{"compound": "m-hafnium(IV) oxide", "system": "complex of hafnium-site barium and oxygen-site sulfur, charge +1, spin 1/2, on the O site with 3 Hf at a mean 2.08 Å, about C1 symmetry, nucleus: Hf with 7 O at 2.09 to 2.27 Å and 1 S at 2.54 Å, 2.54 Å from the atom with the most spin", "method": "r²SCAN on HSE06 geometries", "remark": "this charge is never the stable one; the isotropic part lacks core polarization", "A_iso(¹⁷⁷Hf) [MHz]": -7.11, "dipolar ¹⁷⁷Hf hyperfine coupling constant T (A∥ = a_iso + 2T) [MHz]": 0.30}